DFT results

Within PBEsol, TiCo2AsP (P3m1, trigonal) (3/3 superlattice) is found to have an atomic volume of 13 Å³ per atom.
Within LDA, WIr5 (Cmmm, orthorhombic) (remark: doubtful: it includes the strain energy of another functional's geometry) is found to have a heat of formation of -0.2 eV atom⁻¹.
SrAuAs (P63/mmc, hexagonal) was studied in PBEsol, where its atomic volume equals 24 Å³ per atom.
Within PET-OMat-S (machine-learned potential), TaWRh4Ni2 (Amm2, orthorhombic) (3/3 superlattice) is found to have an atomic volume of 14 Å³ per atom.